First-principles data

crystal; theory; remark; log10 of the compensating charge per cm³
SnS:Na (N_Na = 10^18.8 cm⁻³, T_growth = 400 °C, anion share = 1); our DFT code (r²SCAN); an upper limit; 12
WSe₂:Nb (N_Nb = 10^20.6 cm⁻³, T_growth = 1100 °C, anion share = 0.5); VASP (PBEsol with hybrid band edges); an upper limit; 12